vanadium(IV) sulfide (VS2) (space group #42) by TPSS → density of states within about 0.2 eV of the Fermi level 0.284 states/eV per atom, mean Fermi velocity 1.811 10⁵ m/s, spin polarisation near the Fermi level -57.50 %, largest spin moment on one atom 0.838 μB
FeSn4 (space group #124), (001) biaxial strain, ε∥ = +1.5%, ε⊥ = 0 by PBEsol → mean distance to the nearest neighbour 2.682 Å, shortest distance from Sn to its first shell of neighbours 2.682 Å, longest distance from Sn to its first shell of neighbours 2.682 Å